Simulation summary

r2SCAN run on gallium nitride GaN, N–P complex (N_i–P_N), charge +1, C1 symmetry, local vibrational mode: the 3rd highest of 6 found about its light atoms (remark: may lie within the host's longitudinal optical band) finished: proportion of the vibrational mode's kinetic energy localised on the nitrogen of the defect = 0.23, fraction of the mode's kinetic energy on one N atom 1.78 Å from the defect P atom = 0.23, proportion of the vibrational mode's kinetic energy localised on the phosphorus of the defect = 0.08, fraction of the mode's kinetic energy on one N atom 1.74 Å from the defect P atom = 0.07, fractional contribution to the mode kinetic energy from a N atom in the neighbourhood of the defect = 0.04, vibration angle of the defect's N atom with respect to the c-axis = 39 °
r2SCAN run on indium phosphide InP, P–Mg complex (P_In–Mg_In), charge 0, C1 symmetry, local vibrational mode: the 5th highest of 12 found about its light atoms, mostly of atoms other than the defect's P and Mg, in a phonon gap (remark: further local modes may be missing) finished: kinetic energy fraction of the mode localized on the smaller contributor of the 2 P neighbors at 2.51 Å from the defect Mg = 0.03
r2SCAN run on A-La2O3, O–Hf complex (O_i–Hf_La), charge -1, C3 but nearly C3v symmetry, local vibrational mode: the highest of 4, an asymmetric Hf-O-O stretch (remark: the structure may be metastable in r2SCAN) finished: proportion of the vibrational mode's kinetic energy localised on the oxygen of the defect = 0.67, squared amplitude of the normalized mass-weighted eigenvector on one O atom at a distance of 2.43 Å from the defect O = 0.11, squared amplitude of the normalized mass-weighted eigenvector on one O atom at a distance of 2.98 Å from the defect O = 0.05, squared amplitude of the normalized mass-weighted eigenvector on one O atom at a distance of 2.99 Å from the defect O = 0.05, squared amplitude of the normalized mass-weighted eigenvector on one O atom at a distance of 3.02 Å from the defect O = 0.05, vibration angle of the defect's O atom with respect to the c-axis = 0 °